First-principles data

[DFT (r2SCAN)] L21 AlCo2Ta, Pd substituting for Ta (Pd_Ta), 1-in-8 replacement: mean density of states in a window of roughly ±0.4 eV centred on E_F = 0.291 states/eV per atom, spin polarisation near the Fermi level = 50.05 %, M_tot per cell = 17 μB, maximum local spin moment = 1.256 μB
[HSEsol] Ag3Yb5 (Fmmm, #69), neutral interstitial N atom (N_i), supercell of 32 atoms: mean density of states in a window of roughly ±0.4 eV centred on E_F = 0.481 states/eV per atom
[r2SCAN+rVV10] SiTa2 (Pnma, #62), Ru substituting for Ta (Ru_Ta) (10-fold site), 1-in-16 replacement: mean density of states in a window of roughly ±0.4 eV centred on E_F = 0.456 states/eV per atom
[r2SCAN+SOC] fluorite-type PtAl2 (Fm-3m), Cd substituting for Pt, 1 in 16: mean density of states in a window of roughly ±0.4 eV centred on E_F = 0.362 states/eV per atom
[hybrid DFT (HSE06)] B2 AlRh (Pm-3m, #221), Ru substituting for Al (Ru_Al), doped with 6.25% ruthenium: mean density of states in a window of roughly ±0.4 eV centred on E_F = 0.194 states/eV per atom, spin polarisation near the Fermi level = 3.50 %
[r2SCAN+rVV10] CoPTe (Pmn2_1, #31): mean density of states in a window of roughly ±0.4 eV centred on E_F = 0.210 states/eV per atom
[hybrid DFT (HSE06)] C5Ti4W4 (R3m, #160), O substituting for C (O_C) (site 2 of 3), 1-in-10 replacement: mean density of states in a window of roughly ±0.4 eV centred on E_F = 0.360 states/eV per atom
[DFT (PBEsol)] AlCTi3 (R-3m, #166), S substituting for C (S_C), 1-in-7 replacement: mean density of states in a window of roughly ±0.4 eV centred on E_F = 0.790 states/eV per atom
[DFT-LDA] TaMo3S6Se2 (P-6m2): mean density of states in a window of roughly ±0.4 eV centred on E_F = 0.211 states/eV per atom
[r2SCAN+SOC] Mg2B (P-3m1), C substituting for B, 1 in 18: mean density of states in a window of roughly ±0.4 eV centred on E_F = 0.278 states/eV per atom
[hybrid DFT (HSE06)] Al2CLaMn2 (P4/mmm, #123), neutral Al-on-Mn antisite (Al_Mn), supercell of 24 atoms (remark: doubtful: the result may owe much to the strain of another method's geometry): mean density of states in a window of roughly ±0.4 eV centred on E_F = 0.305 states/eV per atom, spin polarisation near the Fermi level = 1.61 %, M_tot per cell = 18.02 μB, maximum local spin moment = 2.988 μB
[hybrid DFT (HSE06)] BiPd9Sn2 (P4/mmm, #123), neutral Sn-on-Pd antisite (Sn_Pd) (site 3 of 4), supercell of 24 atoms: mean density of states in a window of roughly ±0.4 eV centred on E_F = 0.435 states/eV per atom
[hybrid DFT (HSE06)] Al2AsGa2N3 (P1, #1), Si substituting for As (Si_As) (next to 1 Al and 3 Ga), 1-in-4 replacement: mean density of states in a window of roughly ±0.4 eV centred on E_F = 0.036 states/eV per atom
[r2SCAN+SOC] Zr5Si4 (P63/mcm), Ge substituting for Si (13-fold site), 1 in 16: mean density of states in a window of roughly ±0.4 eV centred on E_F = 0.480 states/eV per atom
[r2SCAN+SOC] Ir5Ta3 (Cmmm, #65), neutral Ir vacancy (V_Ir) (site 1 of 3), supercell of 32 atoms: mean density of states in a window of roughly ±0.4 eV centred on E_F = 0.608 states/eV per atom
[DFT (r2SCAN)] IrMnPt2 (P4/mmm, #123): mean density of states in a window of roughly ±0.4 eV centred on E_F = 0.769 states/eV per atom, maximum local spin moment = 3.979 μB
[DFT (r2SCAN)] HfSbTe (C2/m, #12), neutral Hf vacancy (V_Hf), supercell of 30 atoms: mean density of states in a window of roughly ±0.4 eV centred on E_F = 0.323 states/eV per atom
[r2SCAN+rVV10] TiW2NbSe8 (P-6m2), Sb substituting for W, 1 in 8 (remark: doubtful: the cells may differ in a second way, such as a distortion that only some of them made, so their differences needn't come from the stated change): mean density of states in a window of roughly ±0.4 eV centred on E_F = 0.395 states/eV per atom
[DFT-LDA] Ir2NpSi2 (P4/nmm, #129), neutral Ir vacancy (V_Ir) (4-fold site), supercell of 40 atoms (remark: not the ground state): mean density of states in a window of roughly ±0.4 eV centred on E_F = 1.756 states/eV per atom, spin polarisation near the Fermi level = 68.51 %, M_tot per cell = 27.69 μB, maximum local spin moment = 3.311 μB
[DFT (r2SCAN)] ZrFeNiSi2 (I-4m2): mean density of states in a window of roughly ±0.4 eV centred on E_F = 0.533 states/eV per atom
[rVV10] ordered NbWS2.5Te1.5 (P3m1, #156), Bi substituting for Nb (Bi_Nb) (site 2 of 2), 1-in-6 replacement: mean density of states in a window of roughly ±0.4 eV centred on E_F = 0.505 states/eV per atom
[optB88-vdW] In8Mg3Sr3 (Immm, #71): mean density of states in a window of roughly ±0.4 eV centred on E_F = 0.358 states/eV per atom
[hybrid DFT (HSE06)] FPRhSr (P4/nmm, #129), Ir substituting for Rh (Ir_Rh), 1-in-8 replacement: mean density of states in a window of roughly ±0.4 eV centred on E_F = 0.354 states/eV per atom
[optPBE-vdW] V7W2Mo2 (C2/m): mean density of states in a window of roughly ±0.4 eV centred on E_F = 1.126 states/eV per atom
[hybrid DFT (HSE06)] NbTiV4 (F-43m, #216), Zr substituting for Nb (Zr_Nb), 1-in-4 replacement (remark: doubtful: the cell isn't fully relaxed): mean density of states in a window of roughly ±0.4 eV centred on E_F = 1.308 states/eV per atom
[DFT (PBEsol)] IrNbO9W (P3, #143), neutral native W interstitial (W_i), supercell of 36 atoms: mean density of states in a window of roughly ±0.4 eV centred on E_F = 0.379 states/eV per atom
[revTPSS] Al2CaPt7Sr2 (R-3m, #166): mean density of states in a window of roughly ±0.4 eV centred on E_F = 0.396 states/eV per atom
[DFT (r2SCAN)] ordered Sr0.5Ca0.5Pd2Sn (P-6m2, #187), Ga substituting for Sn (Ga_Sn), 1-in-8 replacement: mean density of states in a window of roughly ±0.4 eV centred on E_F = 0.471 states/eV per atom
[HSE12] AlB2La3Pt9 (P-3m1, #164), Lu substituting for La (Lu_La) (6-fold site), 1-in-6 replacement: mean density of states in a window of roughly ±0.4 eV centred on E_F = 0.198 states/eV per atom
[optB88-vdW] Li4Rh2AlGa (P-4m2): mean density of states in a window of roughly ±0.4 eV centred on E_F = 0.312 states/eV per atom
[r2SCAN+SOC] ordered LaIr2Sn1.5Ge0.5 (P-4m2, #115), neutral Ge-on-Sn antisite (Ge_Sn) (4-fold site), supercell of 30 atoms: mean density of states in a window of roughly ±0.4 eV centred on E_F = 0.523 states/eV per atom
[r2SCAN+SOC] InSe4Y5 (I4/m, #87), neutral native Y interstitial (Y_i), supercell of 30 atoms: mean density of states in a window of roughly ±0.4 eV centred on E_F = 0.410 states/eV per atom